Computed values

CaNi2P2 (I4/mmm, tetragonal), uniaxial ε_[001] = +3.6%, ε⊥ = 0
functional: r2SCAN
electronic DOS in a window of about ±0.2 eV centered on the Fermi energy: 0.452 states/eV per atom